Compound  Case  Method  Remark  Result
α-cristobalite SiO₂(101) with a surface NH₂ density of 4.9 nm⁻²  band of the N-H stretch of weakly hydrogen-bonded NH bonded to two Si (one mode per cell) at the reacting site after the step N-H* + SiMe3(NMe2) → N-SiMe3* + HNMe2, cell area 1.6 nm²  rev-vdW-DF2  one of several forms of this termination; the product may have lower forms  mean bond length ⟨r⟩ of the stretching bonds 1.032 angstrom
otherwise H-covered Si(001)-2×1  band of the symmetric Ge-H stretch of GeH3 bonded to Ge (one mode per cell) at the reacting site after the step GeH4(g) → GeH3* + H* (at the two atoms of one dimer (bare Si and bare Ge)), 2.4 nm² cell  r²SCAN+rVV10  the product may have lower forms  mean bond length ⟨r⟩ of the stretching bonds 1.530 angstrom; interatomic force constant along the bond axis, from the Cartesian Hessian 15.7 eV/Å²
β-Si₃N₄(0001) functionalized with NH₂ at 6.0/nm² and NH at 6.0/nm²  band of the N-H stretch of NH bonded to two Si (the higher in wavenumber of 2 such; one mode per cell) at the reacting site after the step N-H* + Hf(OMe)4 → N-Hf(OMe)3* + MeOH, cell area 1.5 nm²  rev-vdW-DF2  the product may have lower forms  mean bond length ⟨r⟩ of the stretching bonds 1.024 angstrom